clean Ir(111) single-crystal surface, ordered monolayer of the carboxylic acid C5H10O2 (R-COOH → RCOO* + ½ H2, R = butyl), 4.49 molecules per nm², 2 per cell; BEEF-vdW on rev-vdW-DF2 geometries (remark: not checked against measurements); work function of the bare surface: 5.72 eV